Compound; Symmetry; Case; Method; Remark; Total magnetization of the cell [Bohr magnetons]; Highest spin magnetic moment among all atomic sites [Bohr magnetons]
ordered Sn₀.₅Si₀.₅O₂; Cmmm, No. 65; nitrogen at the oxygen position (N_O) (4-fold site), 12.5% N doping, +3% biaxial strain in the (010) plane ({110} in the parent tetragonal cell); PBE+D3; -; 1; 0.652
Ag4BrI3; P3m1; Te substituting for I (site 1 of 3), 1 in 12; r²SCAN; doubtful: the moment doesn't fit the electron count, so bands are partly filled on this k-mesh; 0.558; 0.111
Ge₃N₄; I4̄3d, No. 220; antimony at the germanium position (Sb_Ge), on 1 of 12 sublattice sites; GGA-PBE; doubtful; 0.477; 0.159
Ta₂O₅; Cmmm, No. 65; nitrogen at the oxygen position (N_O) (site 3 of 3), N doping level: 20%; LDA; doubtful; 0.143; 0.038
Si3Ge3N8; Cc; C substituting for N (site 4 of 8), 1 in 16; GGA-PBEsol; doubtful; 0.500; 0.193
SbFeO3; R3m; neutral Sb-on-Fe antisite, 30-atom cell; GGA-PBE; doubtful: the moment doesn't fit the electron count, so bands are partly filled on this k-mesh; 4.247; 3.713
ordered AlTe₀.₅Se₀.₅; P6₃mc, No. 186; antimony at the selenium position (Sb_Se), on 1 of 8 sublattice sites; r2SCAN+D3(BJ); -; 1; 0.174
cuprite Cu₂O; -; neutral oxygen self-interstitial (Oᵢ), calculated in a cell of 24 atoms; GGA-PBEsol; doubtful: the moment doesn't fit the electron count, so bands are partly filled on this k-mesh; 1.63; 0.319
In₂PN; P4̄m2, No. 115; germanium at the phosphorus position (Ge_P), on 1 of 8 sublattice sites; r²SCAN; doubtful; 0.259; 0.045
YSc₃InN₅; Cm, No. 8; neutral scandium monovacancy (V_Sc) (site 3 of 3), calculated in a cell of 30 atoms; SCAN; doubtful: the moment doesn't fit the electron count, so bands are partly filled on this k-mesh; 2.276; 0.333
NiAl₂O₄; Fd3̄m, No. 227; iron at the nickel position (Fe_Ni), on 1 of 4 sublattice sites; GGA-PBE; -; 10; 3.781
Zr₂TiGeO₈; Cm, No. 8; nitrogen at the oxygen position (N_O) (site 6 of 8), N doping level: 6.25%; GGA-PBEsol; -; 1; 0.481
InGa₂Al₃N₆; P1, No. 1; neutral gallium monovacancy (V_Ga) (site 1 of 2), calculated in a cell of 24 atoms; LAK; -; 3; 0.547
HgMnO₃; Pm3̄m, No. 221; neutral manganese monovacancy (V_Mn), calculated in a cell of 40 atoms; GGA-PBE; -; 17.26; 2.462
xenotime YPO₄; -; nitrogen at the oxygen position (N_O), on 1 of 24 sublattice sites; LDA; -; 1; 0.654
ZnSiN₂; R3m, No. 160; neutral zinc monovacancy (V_Zn), calculated in a cell of 28 atoms; GGA-PBE; doubtful: the moment doesn't fit the electron count, so bands are partly filled on this k-mesh; 0.999; 0.168